First-principles data

SevenNet-l3i5 (machine-learned potential) predicts that Ge6SSe5 (P2/m) has a volume of 23 Å³ per atom.